We ran DFT-r2SCAN on the (001) facet of TiHfN$_2$ in I4$_1$/amd, #141 (4.4 Å thick) and found that its avg. NN distance r$_{NN}$ is 2.121 Å, its vertical distance between the film's topmost and bottommost nuclei is 2.342 Å and its shortest interatomic contact is 2.112 Å.

We ran DFT-r2SCAN on the (010) facet of WNb in Amm2, #38 (9.6 Å thick) and found that its avg. NN distance r$_{NN}$ is 2.627 Å, its vertical distance between the film's topmost and bottommost nuclei is 8.187 Å and its shortest interatomic contact is 2.459 Å.

We ran DFT-PBEsol on the (100) facet of GdRbTe$_4$ in P4/nbm, #125 (10.1 Å thick) and found that its avg. NN distance r$_{NN}$ is 3.002 Å, its vertical distance between the film's topmost and bottommost nuclei is 8.752 Å and its shortest interatomic contact is 2.801 Å.

When a nanosheet of SnGeTe$_3$ in P-31m, #162 (2-layer-thick film) is calculated with r²SCAN+rVV10, the avg. NN distance r$_{NN}$ is 2.647 Å, the vertical height h between the lowest and highest atoms is 11.20 Å and the mean interlayer distance is 7.209 Å.